Simulation summary

Task: estimate the r²SCAN result for Ce1 O5 Pu1 (space group C2/c).
Answer: heat of formation -3.01 eV atom⁻¹

Task: estimate the r2SCAN+rVV10 result for C2H2Cu3I2N3 (space group P2/c).
Answer: m*_DOS (electrons) 3.3 m_0, effective DOS Nc (T = 300 K) 1.5e+20 cm^-3, energy of the next conduction band above the lowest one 0.00 eV, effective mass of holes 1.4 m_0, hole density-of-states effective mass 4.4 m_0 and Nv at 300 K 2.3e+20 cm^-3